First-principles data

[PBEsol+D3(BJ)] In3Ga5TeSe7 [P3m1], neutral In vacancy (site 2 of 3), 48-atom cell, from the pure elements (remark: doubtful: it includes the strain energy of another functional's geometry): formation enthalpy = 2.06 eV